Calculated properties

At the r2SCAN+U level, Na$_{5}$CoO$_{2}$(CO$_{3}$) in P2 shows a splitting between the top valence band and the next same-spin band of 0.00 eV.

At the r2SCAN+U level, TlMoF4 in C2/c shows a splitting between the top valence band and the next same-spin band of 0.05 eV.